Computed values

According to PBEsol on rescaled r2SCAN geometries, the bound I–vacancy pair, with the vacancy on the Si site, in TiSi [Pnma, #62] (I coordinated by 7 Ti and 3 Si, vacancy formation energy included, I from HI releasing H$_{2}$, removed Si referenced to elemental Si) (remark: not checked against measurements) has a solution energy (without zero-point energy) of 3.97 eV and a solution energy (with zero-point energy from r2SCAN) of 3.99 eV. At the PBEsol on r2SCAN geometries level, a substitutional Au impurity at the Sc site in AlSc [Pm$\bar{3}$m, #221] (chemical potentials bounded by the elemental phases or spontaneous vacancy formation, competing compounds not considered) (remark: not checked against measurements) shows a solution energy (Sc-rich, Au from bulk Au) of 0.28 eV and a solution energy (Al-rich, Au from bulk Au) of -0.65 eV. At the RPBE on r2SCAN geometries level, a Ti interstitial in RuSi [Pm$\bar{3}$m, #221] (remark: not checked against measurements; it pushes an atom of Si off its site) shows a solution energy (against bulk Ti) of 5.11 eV. At the optB86b-vdW on r2SCAN geometries level, In on Ta's site in TaN [P-62m] (the lowest of the inequivalent sites) (remark: not checked against measurements; may not be converged with the cell's size) shows a solution energy (against bulk In and bulk Ta) of 4.00 eV. At the PBEsol on r2SCAN geometries level, Nb_i in a-SiCN:H ([H] = 39 at.%) (q = +1 e, Fermi level in mid-gap, arithmetic mean over the global-minimum sites of the cells) (remark: not checked against measurements; the glass is a bond-switching model; this method may prefer other sites) shows a solution energy (against bulk Nb) of 2.83 eV and a solution energy (against a free Nb atom) of -4.87 eV. According to r2SCAN+rVV10 on r2SCAN geometries, W interstitial in carbon-doped oxide (SiCOH) with CH3:Si = 2:3 (q = +1 e, Fermi level in mid-gap, arithmetic mean over the global-minimum sites of the cells) (remark: not checked against measurements; the glass is a bond-switching model) has a solution energy (against bulk W) of 5.48 eV and a solution energy (against a free W atom) of -2.87 eV. At the PBEsol on rescaled r2SCAN geometries level, the bound N–vacancy pair, with the vacancy on the Ru site, in TiRu [Pm$\bar{3}$m, #221] (N adjacent to 1 Ru and 4 Ti, including the cost of creating the Ru vacancy, relative to gas-phase N$_{2}$ and pure ruthenium) (remark: not checked against measurements) shows a solution energy (without zero-point energy) of 0.61 eV and a solution energy (with zero-point energy from r2SCAN) of 0.64 eV. At the optB86b-vdW on r2SCAN geometries level, Y on Pd's site in Pd2Si [P-62m] (the lowest of the inequivalent sites) (remark: not checked against measurements) shows a solution energy (against bulk Y and bulk Pd) of -0.64 eV. At the r2SCAN meta-GGA level, a substitutional Li impurity at the Al site in Al$_{3}$Ni$_{2}$ [P$\bar{3}$m1, #164] (lowest-energy inequivalent site) (remark: not checked against measurements) shows a solution energy (against bulk Li and bulk Al) of 1.50 eV. At the RPBE on r2SCAN geometries level, an extra Bi atom in amorphous Ru70Ta30 (relaxed from the largest voids, mean over sites) (remark: not checked against measurements; a learned potential made the glass) shows a solution energy (against bulk Bi) of 1.76 eV and a solution energy at the easiest hop's saddle (against bulk Bi) of 3.31 eV. At the optB86b-vdW on r2SCAN geometries level, a substitutional Li impurity at the Nb site in Nb$_{2}$N [P$\bar{3}$1m, #162] (remark: not checked against measurements) shows a solution energy (against bulk Li and bulk Nb) of 1.26 eV. At the optB86b-vdW on r2SCAN geometries level, a substitutional Nb impurity at the Zr site in ZrN [Fm$\bar{3}$m, #225] (remark: not checked against measurements) shows a solution energy (against bulk Nb and bulk Zr) of 1.55 eV. According to optB86b-vdW on r2SCAN geometries, a substitutional Al impurity at the N site in Ta$_{4}$N$_{3}$ [I4/mmm, #139] (defect rock-salt structure with ordered vacancies, lowest of the crystallographically distinct sites) (remark: not checked against measurements) has a solution energy (against bulk Al and N2) of 7.68 eV. At the optB86b-vdW on r2SCAN geometries level, a Cd interstitial in Nb$_{4}$N$_{3}$ [I4/mmm, #139] (remark: not checked against measurements) shows a solution energy (against bulk Cd) of 6.70 eV. At the optB86b-vdW on r2SCAN geometries level, a substitutional Co impurity at the Ru site in Al$_{3}$Ru$_{2}$ [I4/mmm, #139] (chemical potentials bounded by the elemental phases or spontaneous vacancy formation, competing compounds not considered) (remark: not checked against measurements) shows a solution energy (Ru-rich, Co from bulk Co) of 0.45 eV and a solution energy (Al-rich, Co from bulk Co) of -1.22 eV. At the RPBE on r2SCAN geometries level, Rh on Mo's site in Mo2C [Pbcn] (remark: not checked against measurements) shows a solution energy (against bulk Rh and bulk Mo) of 0.91 eV. According to r2SCAN meta-GGA, Os on Zr's site in ZrC [Fm-3m] (remark: not checked against measurements) has a solution energy (against bulk Os and bulk Zr) of 4.53 eV. At the optB86b-vdW on r2SCAN geometries level, an Os interstitial in HfB$_{2}$ [P6/mmm, #191] (remark: not checked against measurements; may not be converged with the cell's size; it pushes an atom of B off its site) shows a solution energy (against bulk Os) of 10.17 eV. According to r2SCAN+rVV10 on r2SCAN geometries, iridium interstitial in amorphous Si$_{2}$N$_{2}$O (q = -1 e, Fermi level in mid-gap, arithmetic mean over the global-minimum sites of the cells) (remark: not checked against measurements; a learned potential made the glass; the guest binds to a flaw of the glass in some cells) has a solution energy (against bulk Ir) of 2.04 eV and a solution energy (against a free Ir atom) of -5.54 eV. At the r2SCAN meta-GGA level, S trapped at a vacancy of Si in Ti5Si3 [P63/mcm] (S next to 9 Ti and 2 Si, including the vacancy's formation, S taken from S2 gas, removed Si referred to the pure element) (remark: not checked against measurements) shows a solution energy (without zero-point energy) of -1.45 eV and a solution energy (with zero-point energy) of -1.42 eV. At the RPBE on r2SCAN geometries level, a substitutional Bi impurity at the Nb site in NbB$_{2}$ [P6/mmm, #191] (remark: not checked against measurements) shows a solution energy (against bulk Bi and bulk Nb) of 8.30 eV. According to PBEsol on r2SCAN geometries, one additional Co atom in a densified amorphous SiO$_{2}$ network (q = -1 e, Fermi level in mid-gap, arithmetic mean over the global-minimum sites of the cells) (remark: not checked against measurements; the glass is a bond-switching model) has a solution energy (against bulk Co) of 5.39 eV and a solution energy (against a free Co atom) of -0.43 eV. According to r2SCAN+rVV10 on rescaled r2SCAN geometries, the bound F–vacancy pair, with the vacancy on the N site, in Ta$_{4}$N$_{5}$ [I4/m, #87] (lowest-energy V_N site, F coordination: 4 Ta + 12 N, incl. E$_{f}$(V_N), μ_F from HF with H$_{2}$ released, μ_N from pure N) (remark: not checked against measurements) has a solution energy (without zero-point energy) of 2.66 eV and a solution energy (with zero-point energy from r2SCAN) of 2.59 eV. At the PBEsol on r2SCAN geometries level, Pt on N's site in V2N [P-31m] (the lowest of the inequivalent sites, rich limits set by the pure elements or spontaneous vacancies, ignoring other compounds) (remark: not checked against measurements) shows a solution energy (V-rich, Pt from bulk Pt) of 3.39 eV and a solution energy (N-rich, Pt from bulk Pt) of 6.76 eV. At the r2SCAN meta-GGA level, a substitutional Re impurity at the Al site in AlRu [Pm$\bar{3}$m, #221] (chemical potentials bounded by the elemental phases or spontaneous vacancy formation, competing compounds not considered) (remark: not checked against measurements) shows a solution energy (Ru-rich, Re from bulk Re) of -0.54 eV and a solution energy (Al-rich, Re from bulk Re) of 0.88 eV. At the optB86b-vdW on r2SCAN geometries level, a substitutional Be impurity at the N site in NbN [P$\bar{6}$m2, #187] (chemical potentials bounded by the elemental phases or spontaneous vacancy formation, competing compounds not considered) (remark: not checked against measurements) shows a solution energy (Nb-rich, Be from bulk Be) of 3.25 eV and a solution energy (N-rich, Be from bulk Be) of 5.92 eV. At the r2SCAN meta-GGA level, substitutional W in Ag [Fm$\bar{3}$m, #225] (remark: not checked against measurements) shows a solution energy (against bulk W) of 3.61 eV. At the r2SCAN meta-GGA level, a substitutional In impurity at the Si site in TiSi$_{2}$ [Cmcm, #63] (most stable of the symmetry-inequivalent sites, chemical-potential limits from the pure elements or the onset of spontaneous vacancies, other compounds neglected) (remark: not checked against measurements) shows a solution energy (Ti-rich, In from bulk In) of 0.51 eV and a solution energy (Si-rich, In from bulk In) of 1.22 eV. At the PBEsol on r2SCAN geometries level, lithium interstitial in amorphous HfSiO$_{4}$ (q = +1 e, Fermi level in mid-gap, arithmetic mean over the global-minimum sites of the cells) (remark: not checked against measurements; a learned potential made the glass; the glass settled further in some cells) shows a solution energy (against bulk Li) of -2.57 eV and a solution energy (against a free Li atom) of -4.25 eV. At the RPBE on rescaled r2SCAN geometries level, He bound to a monovacancy in Pd [Fm$\bar{3}$m, #225] (He coordinated by 12 Pd, vacancy formation energy included, referenced to He gas) (remark: not checked against measurements; run without spin, though r2SCAN would give the crystal moments) shows a solution energy (without zero-point energy) of 2.19 eV and a solution energy (with zero-point energy from r2SCAN) of 2.26 eV. At the RPBE on r2SCAN geometries level, bismuth interstitial in amorphous Ta$_{4}$N$_{5}$ (starting positions at the largest voids, after relaxation, mean over sites) (remark: not checked against measurements; a learned potential made the glass; an estimate, as the glass settled further at some sites) shows a solution energy (against bulk Bi) of 2.46 eV. According to r2SCAN on r2SCAN+rVV10 geometries, one Ar atom in CaMgSi$_{2}$O$_{6}$ (amorphous) (lowest-energy solute site in one amorphous cell, centred 2.65 Å from the nearest atom of the solute-free host, minimum solute–host separation r(Ar–Ca) = 2.78 Å) (remark: not checked against measurements; a learned potential made the glass) has a solution energy (from the free gas, negative if bound) of 0.93 eV.